Q: What does DFT-HSE06 give for stannite Cu2HgSnSe4 in I-42m?
A: The calculated widest gap near the Fermi level is 0.447 eV and the calculated gap between filled and empty levels is 0.447 eV.
Experimentally, it has a band gap of 0.17 eV (tetragonal).

Task: estimate the PET-OMat-S (machine-learned potential) result for Al2Zr6P in #189.
Answer: bulk modulus 109 GPa

Q: What does DFT-r2SCAN give for Sn2SiGe4C in Pm?
A: The density of states within about 0.4 eV of the Fermi level is 0.137 states/eV per atom and the energy of mixing from Sn2Ge5C and Sn2Si5C in the Pm structure is -15.42 meV/atom.

Q: What does HISS give for the (10-10) facet of Cu4Ti3Si2 in #189 (slab thickness = 15.7 Å) (remark: doubtful: it includes the strain energy of another functional's geometry)?
A: The surface energy is 2.44 J/m².

Q: What does vdW-DF-C09 give for Cd_Au in Rb4Au2SbBi in #38 (1 of 8 replaced) (remark: doubtful)?
A: The net spin moment of the cell is 0.244 μB and the largest spin moment on one atom is 0.048 μB.

Task: estimate the DFT-PBEsol result for neutral Mg_Pt (next to 4 Mg and 8 Pt) in Pt2Mg in #141 (cell size N_atoms = 24).
Answer: density of states within about 0.4 eV of the Fermi level 0.436 states/eV per atom

Task: estimate the DFT-r2SCAN result for the (11-20) surface of Ag6InAl in R-3 (3.8 Å film).
Answer: work function 4.30 eV

Task: estimate the HISS result for the (11-20) facet of Al2CuTi in #166 (slab thickness = 4.2 Å).
Answer: work function 3.98 eV

Q: What does DFT-PBEsol give for a neutral B vacancy (site 2 of 3) in ScAl2B3N6 in Cm (36-atom cell, from the pure elements)?
A: The formation energy is 4.43 eV.

Q: What does DFT-HSE06 give for the (001) facet of ZrF4 in #14 (slab thickness = 11.5 Å)?
A: The calculated smallest direct gap is 7.083 eV.

Q: What does AM05 give for Al substituting for Sn in CaSn2S3 in I4/mmm (1 in 10)?
A: The calculated gap between filled and empty levels is 0.000 eV.

Task: estimate the DFT-PBEsol result for the (110) surface of MgIrAgIn in F-43m (6.8 Å film).
Answer: surface energy 1.17 J/m²

Task: estimate the HISS result for NiZn2Ba3O6 in #5.
Answer: mean electron effective mass 0.54 electron masses

Q: What does DFT-HSE06 give for the (111) facet of Al2Y6C in #225 (slab thickness = 5.5 Å)?
A: The calculated band gap is 0.00 eV.

Task: estimate the HSE12 result for the (10-10) facet of HfMnSb2 in #164 (slab thickness = 10.3 Å).
Answer: density of states within about 0.2 eV of the Fermi level 0.291 states/eV per atom, spin polarisation near the Fermi level -1.80 % and largest spin moment on one atom 4.353 μB

Q: What does TM give for Sn_Bi (site 2 of 2) in BiBaO3 in #2 (1 of 6 replaced)?
A: The density of states within about 0.4 eV of the Fermi level is 0.118 states/eV per atom.